Computed values

formula  symmetry  system  method  remark  result
4H-carborundum  P6₃mc  W atom occupying a Si lattice site, site 2a at 0 0 0, in the growth that favours it most  r2SCAN with HSE06 band edges  -  formation energy (charge +2, Fermi level at VBM) 1.34 eV; formation energy (charge +1, Fermi level at VBM) 2.55 eV; formation energy (charge 0, Fermi level at VBM) 4.35 eV; formation energy (charge -1, Fermi level at VBM) 7.61 eV; formation energy (charge -2, Fermi level at VBM) 11.45 eV
ZB gallium(III) arsenide  -  vacant As site next to a Ga-on-As antisite  hybrid DFT (HSE06)  Ga_As–v_As(-3) can rearrange into a lower defect; Ga_As–v_As can rearrange into a lower defect  metastable (2−/3−) charge transition level above the VBM 1.02 eV; metastable (2−/3−) charge transition level below the CBM 0.32 eV